Computed values

Q: What does r²SCAN give for lanthanum rhodium indium germanide (La₃RhIn₃Ge₂) (P6̄2m)?
A: The Ge 4p orbital occupancy per atom is 2.8 and the DOS-weighted average of E − EF over occupied Ge 4p states is -2.36 eV.